With DFT-PBEsol, we obtain for Pa1 Pt5 Si1 (P4/mmm) a magnetization M of 0.00 μ_B/atom.
With DFT-r2SCAN, we obtain for Sc3RhC4 (Immm) a computed VBM–CBM gap of 0.00 eV.
With DFT (LDA), we obtain for Cl7 S1 Tl1 (P3) a TD-DFT optical penetration depth δ_p at λ = 30.4 nm of 103.3 nm, a TD-DFT optical penetration depth δ_p at λ = 58.4 nm of 14.7 nm, a reflectivity at 30.4 nm (TDDFT) of 0.16 %, a reflectivity at 58.4 nm (TDDFT) of 4.1 % and a ratio of the absorption depth at 30.4 nm to that at 58.4 nm of 7.0.
Calculations on La1 Mg1 Pd1 (P-62m) with DFT-PBEsol yield an E_f of -0.62 eV/atom.